Computed values

Zr2PdSb3 [P-4m2, #115] (+3% biaxial strain in the (001) plane) was studied in DFT-PBEsol, where its calculated energy gap equals 0.00 eV. Al2PAs [C2/m, #12] was studied in PET-OMAD-S (machine-learned potential), where its bulk modulus equals 67 GPa.